Ga6SbPS4 (space group C2/m, monoclinic) by PBE => density 4.972 g/cm³, mean distance to the nearest neighbour 2.548 Å, lattice constant a 12.78 Å, lattice constant b 3.709 Å, lattice constant c 10.78 Å, β of the conventional cell 113.9 °